## TlCu16B15Se32 (I-4)
r2SCANh results
calculated density: 5.85 g/cm^3
E_hull (compound itself excluded from the hull): 26 meV atom⁻¹